First-principles data

strontium calcium silicide (Sr4CaSi2) in #12 by r2SCAN (remark: the magnetic order is undecided) → absolute DOS spin polarization at E_F 23 %
Co2Sb2Se5 in #31 by r²SCAN+rVV10 → absolute DOS spin polarization at E_F 55 %
gallium chromium molybdenum telluride (GaCrMoTe4) in #156 by r²SCAN+rVV10 (remark: the magnetic order is undecided) → absolute DOS spin polarization at E_F 99 %
YFeScCrN4 in #65 by r2SCAN → absolute DOS spin polarization at E_F 70 %
Ba-Ti-Cu compound BaTi4Cu2 in #123 by r2SCAN → absolute DOS spin polarization at E_F 5 %
Fe-Ir compound FeIr3 in #139 by r2SCAN → absolute DOS spin polarization at E_F 1 %
calcium zirconium carbide (CaZr5C3) in #11 by r2SCAN (remark: the magnetic order is undecided) → absolute DOS spin polarization at E_F 2 %
bismuth vanadium telluride (Bi2VTe5) in #2 by r²SCAN+rVV10 (remark: the magnetic order is undecided) → absolute DOS spin polarization at E_F 28 %
Pt2CrTiO6 in Pm by r²SCAN+U → absolute DOS spin polarization at E_F 34 %
V2WO7 in P21 by r²SCAN+U+rVV10 (remark: the magnetic order is undecided) → absolute DOS spin polarization at E_F 100 %
ruthenium oxide (Ru3O4) in #10 by r2SCAN → absolute DOS spin polarization at E_F 5 %
niobium molybdenum oxide (NbMoO2) in #6 by r2SCAN (remark: the magnetic order is undecided) → absolute DOS spin polarization at E_F 36 %